1. SrMg5In2 [Immm, No. 71], point defect Mg_In^0, 24-atom cell: optB86b-vdW density of states N(E) averaged over approximately EF ± 0.4 eV 0.420 states/eV per atom
2. Sc2GaSn3 [I41/amd, No. 141], (0 0 1) facet, 15.1 Å film: optPBE-vdW density of states N(E) averaged over approximately EF ± 0.2 eV 0.570 states/eV per atom
3. Ta2GaC MAX phase: LDA density of states N(E) averaged over approximately EF ± 0.4 eV 0.362 states/eV per atom
4. FeCo3Ga2 [P4/mmm, No. 123]: PBEsol+DMFT largest long-lived d-shell local moment in the paramagnetic state 2.575 μB, maximum instantaneous local moment of a d shell 2.785 μB
5. chalcopyrite CuAlSe2, point defect Nb_Cu, 1 in 10: r²SCAN+D3(BJ)-ATM M_tot per cell 4 μB, maximum spin magnetic moment on a single atom 2.226 μB
6. SnAs [P63/mmc, No. 194], (10-10) facet, 13.7 Å film: PET-OMAD-S (machine-learned potential) surface energy σ 0.5 J m-2
7. Sc4RhNi2Zn [R-3m, No. 166], point defect Ru_Rh, 1 in 4: r2SCAN density of states N(E) averaged over approximately EF ± 0.4 eV 0.598 states/eV per atom
8. Fe3Co3Ni [R3m, No. 160], (11-20) facet, 6.2 Å film: PBEsol magnetization M 2.0 μB/atom
9. FrGaP [Immm, No. 71], point defect Si_P, 25% Si: HSE06 density of states N(E) averaged over approximately EF ± 0.4 eV 0.243 states/eV per atom
10. Rh2B [Pnnm, No. 58], (0 0 1) facet, 7.9 Å film: HSE06 workfunction 5.1 eV
11. Cs2PtH4 [P42/mnm, No. 136], (1 0 0) facet, 6.1 Å film: HSE06 surface energy σ 0.2 J m-2
12. GdFe2B2 [I4/mmm, No. 139], (1 0 0) facet, 7.2 Å film: PBEsol surface energy σ 2.6 J m-2
13. Mg3RhCu2In3 [P-62m, No. 189], (10-10) facet, 6.6 Å film: MACE-MPA-0 (machine-learned potential) surface energy σ 0.7 J m-2
14. MgCd4Hg3S8 [P3m1], Zn substituting for Hg (site 3 of 3), 1 in 9: SevenNet-l3i5 (machine-learned potential) ΔE_sub -1.3 eV
15. BaZrP2 [R-3m, No. 166], (11-20) facet, 3.9 Å film: r2SCAN surface energy σ 0.6 J m-2
16. HfTi2Pt4Sb4 [I-42m, No. 121], point defect Ta_Ti, 1 in 8: r²SCAN+D3(BJ)-ATM (remark: doubtful) M_tot per cell 0.000 μB, maximum spin magnetic moment on a single atom 0.000 μB
17. BaHf2O5 [C2/m], H substituting for O (site 5 of 8), 1 in 30: r2SCAN lattice parameter a 18.25 Å, cell parameter along the b axis 4.125 Å, c-axis length 9.720 Å, mean dopant–nearest-neighbour distance 2.009 Å, ΔV/V (per-atom volumes) -0.521 %
18. CdZnI4 [P-4m2, No. 115], point defect V_I^0 (next to 2 Zn), 24-atom cell, from the pure elements: r²SCAN+D4 (remark: doubtful: it includes the strain energy of another functional's geometry) formation energy E_f 3.3 eV
19. Pd6CuGa5 [P2/m, No. 10]: HSE12s calculated band gap Eg 0.0 eV
20. AuAg4In [C2/m, No. 12], (1 0 0) facet, 17.3 Å film: r²SCAN-L (remark: doubtful: the k-mesh, or the interpolation on it, may be too coarse) workfunction 4.1 eV
21. Nb3NiSe6 [P6322, No. 182], point defect Ga_Ni, 1 in 4: HSE06 (remark: not the ground state) M_tot per cell 5.261 μB, maximum spin magnetic moment on a single atom 1.415 μB
22. CoPtF6 [R-3, No. 148]: PBEsol+U maximum spin magnetic moment on a single atom 2.765 μB
23. NbRuCo [P63/mmc, No. 194]: r2SCAN E_f -0.2 eV per atom
24. MnFe [R-3m, No. 166]: r²SCAN-L magnetization M 1.5 μB/atom